Simulation summary

At the HSE06 level, trigonal CdZnS2 (P3m1) shows a computed Eg (direct) of 2.49 eV and a computed band gap in the presence of spin-orbit coupling of 2.48 eV. At the r2SCAN+rVV10 level, monoclinic C12H19N3O3 (P21) shows an occupation n_2p per C atom of 2.7, an occupied C 2p band center relative to the valence band maximum of -4.56 eV, an occupation n_1s per H atom of 0.6, an occupied H 1s band center relative to the valence band maximum of -5.61 eV, an occupation n_2p per O atom of 4.7 and an occupied O 2p band center relative to the valence band maximum of -2.78 eV.